BaSrF2Cl2 [Imma] by r2SCAN+rVV10 (remark: doubtful: it includes the strain energy of another functional's geometry) -> BaFCl–SrFCl mixing energy (P4/nmm endmembers as reference) 14.40 meV/atom
cotunnite-type CaH2 [Pnma], Sc substituting for Ca, 1 in 8 by MACE-MPA-0 (machine-learned potential) -> substitution energy 0.59 eV
ordered Bi2Se2.5Te0.5 [C2/m, No. 12], 2D sheet, 1 layer by PET-OMat-S+D3(BJ) (machine-learned potential) -> energy of cleavage 0.35 J/m²
CdHg5Te6 [P1] by DFT-r2SCAN -> a-axis lattice constant 4.607 Å, b lattice parameter 8.134 Å, unit-cell edge length c 11.23 Å
Mg3AsSb [Pmm2, No. 25], neutral As vacancy defect, 30-atom cell, from the pure elements by LAK (remark: doubtful: it includes the strain energy of another functional's geometry) -> formation energy E_f 3.63 eV
ReMo2NbS8 [Pm, No. 6] by PBE+D3(BJ) -> E_f -0.99 eV per atom
MgGa2O4 (magnesium gallium oxide) [R3m, No. 160] by DFT-PBEsol -> atomic volume 10.3 A^3/atom
Cd2HgS3 [I-4m2], Au substituting for Hg, 1 in 5 by DFT-PBEsol -> a-axis lattice constant 4.140 Å, unit-cell edge length c 17.36 Å, average distance from the impurity site to the 4 nearest atoms 2.449 Å, volumetric strain based on volume per atom -1.100 %
ordered Sn0.5Ge0.5 [Iba2, No. 45] by DFT-r2SCAN -> average nearest-neighbor distance around Ge (CN = 4) 2.639 Å
ordered Hg0.5Zn0.5S0.5Se0.5(11-20) surface [P3m1, No. 156], 6.0 Å film by DFT-PBEsol -> surface formation energy 0.21 J/m²
ScAlN2 [P3m1] by B3LYP -> calculated width of the largest electronic gap close to E_F 4.848 eV, calculated HOMO-LUMO gap 4.848 eV
W4S3O5 [Cm, No. 8] by r2SCAN+rVV10 (remark: doubtful) -> electron effective mass 0.55 m_e